[Boltzmann equation in PET-MAD, on a structure that the potential relaxed and DFT didn't] Ca₃CdO₄ (space group #59), temperature: 300: share of the lattice thermal conductivity that is tunnelling between modes at 300 K by the Boltzmann equation in a learned potential = 2.31 %, share of the heat-carrying phonons' scattering that is by four-phonon collisions at 300 K by the Boltzmann equation in a learned potential = 7.1 %, free path beyond which half of the heat is carried at 300 K by the Boltzmann equation in a learned potential = 110.7 nm, lattice thermal conductivity along a at 300 K by the Boltzmann equation in a learned potential = 26.55 W/(m K), lattice thermal conductivity along b at 300 K by the Boltzmann equation in a learned potential = 10.81 W/(m K), lattice thermal conductivity along c at 300 K by the Boltzmann equation in a learned potential = 9.70 W/(m K)
[r2SCAN] TiMoN₂ (space group #59): free path beyond which half of the heat is carried at 300 K by the Boltzmann equation in r2SCAN = 104.7 nm, share of the heat-carrying phonons' scattering that is by four-phonon collisions at 300 K by the Boltzmann equation in r2SCAN = 1.9 %
[r2SCAN] (112̄2) Zr₅GaSn₃ surface (space group #193): work function = 3.97 eV
[r2SCAN] LaPtIn (space group P-62m), (20-21) surface: surface energy = 1.03 J/m²
[r2SCAN] MnPdCr4S8 (space group F-43m): volume = 18.1 Å³ per atom
[r2SCANh] Al₂SnO₅ (space group #63): net magnetic moment = 0.00 μB per atom
[r2SCAN, from the optical spectrum] RbV₄O₁₀ (space group #12): plasma energy of the free electrons = 0.87 eV
[r2SCAN] Ga3AlO6 (space group P-1): density = 5.42 g/cm³, energy above competing phases = 3 meV/atom, cohesive energy = 5.30 eV/atom
[strained cells' levels (r2SCAN, without spin-orbit coupling)] antiperovskite Ca₃SbN: holes' deformation potential = 2.4 eV
[the Boltzmann equation for a metal (on r2SCAN's electron-phonon coupling, with PBEsol's spin-orbit correction)] TiTa4W3 (space group Pmmm): mean free path of electrons at 300 K in r2SCAN, with any correction for spin-orbit coupling = 5.8 nm, phonon-limited resistivity at 300 K in r2SCAN, with any correction for spin-orbit coupling = 18.98 μΩ cm, resistivity at 300 K of a square wire 8 nm wide in r2SCAN, with any correction for spin-orbit coupling = 18.6 μΩ cm, Drude lifetime of the electrons at 300 K in r2SCAN, with any correction for spin-orbit coupling = 8.9 fs, ratio of the highest to the lowest resistivity by direction = 2.66, phonon-limited resistivity at 300 K along the best direction = 12.36 μΩ cm
[r2SCAN] (010) Hf₃Ni₂Si₃ surface (space group #63), non-spin-polarized: work function = 3.48 eV
[PBEsol] Hf₅Al₂C₃ (space group #166): calculated band gap = 0.00 eV